DFT results

* bare (0001) face of beta-Si3N4, surface N atom (bonded to 2 Si, and to Al of the adsorbate; 0.3 Å below the adsorbate-free surface's top heavy atom) beside intact adsorbed AlMe2Cl, surface coverage 0.67 nm⁻²: r²SCAN+rVV10 (remark: the surface is metastable, as it has a lower form; at best metastable, as a reacted form is lower) smallest bond length d(N–Si) 1.68 angstrom, largest bond length d(N–Si) 1.73 angstrom, distance from surface N to the bonded Al atom of the adsorbate 1.79 angstrom